DFT results

According to r2SCAN+rVV10, an unsupported (100) nanosheet comprising 8 cationic layers of t-ZrO₂ (P42/nmc) (Miller indices refer to a 3.6 × 3.6 × 5.2 Å cell, 2 O per 37 Å² cell on each surface replaced by 2 F each) (remark: not checked against measurements) has an in-plane surface stress τ in the direction of the 5.20 Å cell vector (positive in tension) of -0.41 N/m, a surface stress component perpendicular to the 5.20 Å axis (positive in tension) of 0.38 N/m and an absolute in-plane shear surface stress parallel to the 5.20 Å cell edge of 0.01 N/m.